First-principles data

a single Mg adatom at an A step (with a square microfacet) of Re(0001) by r2SCAN+rVV10 -> first-neighbour Re distance at the step foot 2.85 Å, qB at the foot of the step 1.38 e, Hirshfeld local magnetic moment magnitude at the bottom of the step 0.00 μ_B